Task: estimate the AM05 result for Y₃Cu₃Al₂In (space group Amm2).
Answer: electronic density of states near the Fermi level (within about 0.4 eV) 0.543 states/eV per atom

Task: estimate the GGA-PBEsol result for a neutral La antisite on the Ag site (LaAg) (next to 6 Ag, 3 Ba, 4 Ca and 1 La) in BaCa₂LaAg₄ (space group R-3m) (32-atom supercell, elemental reference states).
Answer: E_f 1.59 eV

Task: estimate the SevenNet-l3i5 (machine-learned potential) result for a neutral vacancy on the F sublattice (VF) (site 5 of 5) in Pd₂F₅ (space group P-1) (supercell size: 28 atoms, chemical potential limit: F-rich).
Answer: E_f 2.41 eV

Q: What does GGA-PBEsol give for a neutral vacancy on the Te sublattice (VTe) (site 3 of 4) in Zn₃Al₂Te₆ (space group R3) (33-atom host supercell)?
A: The calculated largest E_g near the Fermi energy is 0.905 eV and the calculated ε(lowest unoccupied) − ε(highest occupied) is 0.905 eV.

Q: What does r²SCAN+D3(BJ)-ATM give for a Zr-for-Nb substitution (ZrNb) in Nb₃Au (space group Pm-3n) (1/24 substitution)?
A: The electronic density of states near the Fermi level (within about 0.4 eV) is 1.113 states/eV per atom.

Q: What does HSE give for WCo₃Al₂ (110) (space group P4/mmm) (5.8 Å thick film)?
A: The electron work function is 4.70 eV.

Task: estimate the PET-MAD-S 1.6+D3(BJ) (machine-learned potential) result for Ca2Sn2Se3S (space group I4/mmm).
Answer: compression modulus 56 GPa

Task: estimate the r²SCAN+SOC result for HfPtAl (space group P-62m).
Answer: electronic density of states near the Fermi level (within about 0.2 eV) 0.368 states/eV per atom

Q: What does PET-OMat-S (machine-learned potential) give for a neutral vacancy on the Br sublattice (VBr) (site 2 of 2) in Ag₄Br₃I (space group I-42m) (32-atom supercell, elemental reference states)?
A: The E_f is 2.21 eV.

Q: What does r²SCAN+D3(BJ) give for a sheet of AuInTe2 (space group Pccm) (4 layers)?
A: The VBM depth below vacuum is 5.45 eV.

Q: What does N12 give for Ti₂RuSi₂ (100) (space group P4/mbm) (9.2 Å thick film)?
A: The electronic density of states near the Fermi level (within about 0.2 eV) is 0.732 states/eV per atom.

Task: estimate the DFT-LDA result for HfTiInAl (space group I4/mmm).
Answer: calculated band-gap energy 0.00 eV

Task: estimate the GGA-PBEsol result for a neutral Zn vacancy (next to 4 Te) in HgZn3STe3 (space group P3m1) (32-atom cell).
Answer: calculated ε(lowest unoccupied) − ε(highest occupied) 0.000 eV and calculated largest E_g near the Fermi energy 0.240 eV

Task: estimate the DFT-LDA result for a neutral vacancy on the Pb sublattice (VPb) in MgPbSnS₃ (space group P3m1) (24-atom supercell, elemental reference states) (remark: doubtful: it includes the strain energy of another functional's geometry).
Answer: E_f 1.17 eV

Task: estimate the r²SCAN result for Sc substituting for Ta (12-fold site) in Ta3B2 (space group P4/mbm) (1 in 18).
Answer: electronic density of states near the Fermi level (within about 0.4 eV) 0.321 states/eV per atom

Task: estimate the GGA-PBEsol result for Pd₅NiGeSi₂ (space group Amm2).
Answer: compression modulus 191 GPa

Task: estimate the vdW-DF result for BaNiZnAs₂ (space group I-4m2).
Answer: electronic density of states near the Fermi level (within about 0.2 eV) 0.586 states/eV per atom

Task: estimate the GGA-PBEsol result for neutral interstitial Hf (Hfᵢ) in HfAs (space group R3m) (28-atom host supercell).
Answer: electronic density of states near the Fermi level (within about 0.4 eV) 0.438 states/eV per atom

Q: What does GGA-PBEsol give for Ba₂Ir₃O₈ (space group C2/m)?
A: The calculated band-gap energy is 0.00 eV.

Task: estimate the EV93 result for HfTiFe₂Ir₂Ga₂ (space group P-4m2).
Answer: electronic density of states near the Fermi level (within about 0.4 eV) 0.319 states/eV per atom

Q: What does SCAN+rVV10 give for α-cristobalite silicon(IV) oxide (001) (space group P4₁2₁2) (10.6 Å thick film)?
A: The calculated band-gap energy is 4.23 eV.
In the lab, bulk SiO2 (quartz, P3121) shows a band gap of 9.0 eV (approximate).

Q: What does DFT-LDA give for the (010) surface of Mg2GeO4 (space group Pbam) (9.0 Å film)?
A: The electron affinity is 3.33 eV.

Task: estimate the PET-OMat-S (machine-learned potential) result for CdHg₄SeS₃Te (space group C222).
Answer: cell volume per atom 29.4 Å³/atom

Q: What does r²SCAN give for Au₉Sn (100) (space group C2/m) (4.7 Å thick film)?
A: The surface energy per unit area is 0.94 J/m2.